| compound | space group | theory | lattice parameter a [Å] | lattice parameter b [Å] | cell length c [Å] |
|---|---|---|---|---|---|
| ordered Sn₀.₅Ge₀.₅ | Cm, #8 | DFT-PBEsol | 7.480 | 4.320 | 18.01 |